First-principles data

Ag₂CdGeS₄ in #33 by r²SCAN+rVV10 → volume 23 Å³ per atom
intermetallic LiLuPd₂ in #123 by DFT-r2SCAN → phonon-limited resistivity at 300 K 11 μΩ cm
orthorhombic tin monosulfide in #62 by rev-vdW-DF2 → formation energy -0.5 eV per atom; vs lab value: formation enthalpy -100 kJ/mol (298 K)
cesium copper carbide (CsCuC₂) in #131 by r²SCAN+rVV10 → calculated band gap 1.7 eV